- O vacancy holding two H in amorphous In-Ga-Zn oxide (In:Ga:Zn = 3:1:2), mean of the values at the individual sites: DD-PBE0 + transition-state theory with r2SCAN prefactors (remark: a learned potential made the glass; not checked against measurements; a larger cell would probably lower r2SCAN's barrier at most sites) log10 of the lowest-barrier reaction rate (per second) from two H on metals to H$_2$ at 100 °C in charge state 0 -2.2, log10 of the lowest-barrier reaction rate (per second) from two H on metals to H$_2$ at 250 °C in charge state 0 2.0, log10 of the lowest-barrier reaction rate (per second) from two H on metals to H$_2$ at 400 °C in charge state 0 4.4
- CuI [F-43m], in tension along [110], other stresses relaxed: DFT (PBEsol) (remark: not checked against measurements; in r2SCAN an instability sets in before the peak) nominal tensile strain at the stress maximum 20 %